Computed values

Q: What does HSE06+D3 give for a 2D sheet of Br$_{4}$MgPb (space group P2/m, No. 10) (1 monolayer)?
A: The CBM effective mass is 0.38 m₀.

Q: What does HSE12s give for K$_{2}$NaNbO$_{4}$ (space group I$\bar{4}$, No. 82)?
A: The CBM effective mass is 0.63 m₀.

Task: estimate the DFT-PBEsol result for Cs2AgAuBr5Cl (space group Fmm2).
Answer: CBM effective mass 0.24 m₀

Q: What does DFT-r2SCAN give for Ag2Al6AsP3Te4 (space group Fmm2)?
A: The CBM effective mass is 0.40 m₀.

Task: estimate the r2SCAN+rVV10 result for ilmenite-type Cl$_{3}$MnNa (remark: doubtful).
Answer: CBM effective mass 5.18 m₀

Q: What does DFT-r2SCAN give for O$_{8}$Pt$_{3}$Zn$_{2}$ (space group C2/m, No. 12)?
A: The CBM effective mass is 0.97 m₀.

Q: What does TASK give for ordered Si$_{0.5}$Ge$_{0.5}$SbSe$_{3}$ (space group R3, No. 146)?
A: The CBM effective mass is 0.21 m₀.

Q: What does r2SCAN+D4 give for Cd4SSe2Te (space group I-42m)?
A: The CBM effective mass is 0.10 m₀.

Q: What does DFT-PBEsol give for AlRbSe$_{2}$ (space group Ama2, No. 40)?
A: The CBM effective mass is 0.29 m₀.

Task: estimate the DFT (LDA) result for a 2D sheet of BSe (space group P$\bar{3}$m1, No. 164) (1 monolayer).
Answer: CBM effective mass 0.31 m₀

Task: estimate the mBJ result for Bi2PbSnO6 (space group R3).
Answer: CBM effective mass 1.00 m₀

Task: estimate the r2SCAN+D3(BJ) result for Bi4SSe5 (space group Cm).
Answer: CBM effective mass 0.17 m₀

Task: estimate the vdW-DF-cx result for Pb8SeS5Te2 (space group Fmm2).
Answer: CBM effective mass 0.19 m₀

Task: estimate the PBEsol+D3(BJ) result for ordered Sn$_{0.5}$Ge$_{0.5}$S$_{0.75}$Se$_{1.25}$ (space group Pm, No. 6).
Answer: CBM effective mass 0.46 m₀

Task: estimate the r2SCAN+D3(BJ) result for InGa3TeSe2S (space group Pm).
Answer: CBM effective mass 0.17 m₀

Q: What does DFT-PBEsol give for CaGeO$_{6}$Se (space group P312, No. 149)?
A: The CBM effective mass is 0.56 m₀.

Q: What does DFT-r2SCAN give for ordered MgGe$_{0.5}$Sn$_{0.25}$Si$_{0.25}$N$_{2}$ (space group C2, No. 5)?
A: The CBM effective mass is 0.26 m₀.

Task: estimate the DFT (LDA) result for Sc2AsPO8 (space group Amm2).
Answer: CBM effective mass 0.89 m₀

Q: What does DFT-PBEsol give for Ge2O3 (space group R-3)?
A: The CBM effective mass is 1.30 m₀.

Task: estimate the optPBE-vdW result for BaCa$_{2}$MgO$_{8}$Si$_{2}$ (space group P$\bar{3}$, No. 147).
Answer: CBM effective mass 0.42 m₀

Task: estimate the SCAN+rVV10 result for Ag$_{2}$BInSe$_{4}$ (space group I$\bar{4}$, No. 82).
Answer: CBM effective mass 0.11 m₀

Task: estimate the DFT-PBEsol result for Na3H2I (space group Immm).
Answer: CBM effective mass 0.46 m₀

Task: estimate the optB88-vdW result for As$_{2}$In$_{2}$ORb$_{2}$ (space group C2/m, No. 12).
Answer: CBM effective mass 0.13 m₀

Task: estimate the HISS result for ordered Hg$_{0.2}$Zn$_{0.8}$S$_{0.6}$Te$_{0.4}$ (space group Cm, No. 8).
Answer: CBM effective mass 0.16 m₀

Task: estimate the DFT-PBEsol result for FePtSb$_{2}$Zr$_{2}$ (space group I$\bar{4}$2d, No. 122) (remark: doubtful).
Answer: CBM effective mass 1.86 m₀

Task: estimate the GAM result for O$_{2}$SeSr$_{4}$Te (space group Amm2, No. 38).
Answer: CBM effective mass 0.28 m₀

Q: What does optPBE-vdW give for Sc2In3N5 (space group R3m)?
A: The CBM effective mass is 0.17 m₀.

Q: What does DFT-r2SCAN give for Br$_{6}$GeTlY (space group P312, No. 149)?
A: The CBM effective mass is 1.01 m₀.

Task: estimate the rVV10 result for Bi$_{2}$Cu$_{2}$O$_{2}$SSe (space group P4mm, No. 99).
Answer: CBM effective mass 0.20 m₀

Q: What does rev-vdW-DF2 give for AlIn2Se3 (space group P1)?
A: The CBM effective mass is 0.11 m₀.

Task: estimate the r2SCAN+D3(BJ) result for a 2D sheet of O$_{4}$Sn$_{3}$Zn (space group Amm2, No. 38) (1 monolayer) (remark: doubtful).
Answer: CBM effective mass 0.92 m₀

Q: What does DFT-r2SCAN give for Sr2Cu2OSeF2 (space group P4mm)?
A: The CBM effective mass is 0.35 m₀.